DFT results

Mg₄V₂O₉ in P-3c1 / a fit to the RPA's screening (on r²SCAN's bands) / reciprocal screening length 1.41 Å⁻¹